Calculated properties

Task: estimate the DFT (r2SCAN) result for a (100)-oriented Sc16RuMo7O48 surface [Fmmm, No. 69].
Answer: surface energy per unit area 0.89 J/m2

Q: What does r²SCAN+U+rVV10 give for the (1-10) facet of Cu2VO3(AsO4) [P-1, No. 2] (remark: perhaps lowered by a distortion)?
A: The surface energy per unit area is 0.73 J/m2.

Q: What does the study of doping limits (r²SCAN, against HSE06's band edges) give for Ba3In2O6 [I4/mmm, No. 139]?
A: The E_CBM − E_pin for n-type doping is -0.29 eV, the p-type doping limit relative to the valence band maximum is 0.50 eV and the lower of the n-type and p-type doping limits is -0.29 eV.

Task: estimate the r²SCANh result for CaZn2As2 [P-3m1].
Answer: calculated band gap 1.38 eV

Task: estimate the hybrid DFT (HSE06) result for Ba3In2WO9 [P-3m1, No. 164].
Answer: Nv*K* (electrons, HSE06) 4.4, HSE06 electron effective mass along the lightest direction 2.00 m0, me* (HSE06, heaviest direction) 39.2 m0, minimum same-k energy spacing from the lowest conduction band to the next near the conduction band minimum in HSE06 0.14 eV, assured electron complexity factor (HSE06) 0.6 and assured electron DOS mass mde calculated with the HSE06 hybrid functional 3.12 m0

Q: What does DFT (r2SCAN) give for Zr2Mo2C3 [C2/m, No. 12]?
A: The ΔHf is -0.62 eV atom⁻¹.

Task: estimate the hybrid DFT (HSE06) result for Rb2GeS3 [C2/m].
Answer: calculated band gap 3.41 eV

Task: estimate the DFT (r2SCAN) result for ScNi4Sb2 [P42/mnm].
Answer: magnetization M 0.00 Bohr magnetons per atom